Simulation summary

PBEsol on r2SCAN+rVV10 geometries gives Ca-alloyed rock-salt MgO containing 8 Ca in place of Mg per 16 formula units (one quasi-random cell, stress-free, space group P1, pseudocubic axes a ≤ b ≤ c) (remark: this method missed its lab check) an optical permittivity along a of 3.65, an optical permittivity along b of 3.66 and an optical permittivity along c of 3.66. rev-vdW-DF2 predicts that single Mg atom on free-standing monolayer 1H-TaS2 with one S of the top layer substituted by O (remark: not checked against measurements) has a barrier to pass through the sheet from where it lands (from above) of 3.73 eV and a barrier to pass through the sheet from where it lands (from below) of 3.45 eV.